DFT results

C15 ZrFe2 (Fd-3m) by DFT (PBEsol) → density of states within about 0.4 eV of the Fermi level 0.972 states/eV per atom, spin polarisation near the Fermi level -17.70 %, largest spin moment on one atom 1.726 μB; vs experimental value: ordered moment 1.56 μB (MgCu2 type, for Fe)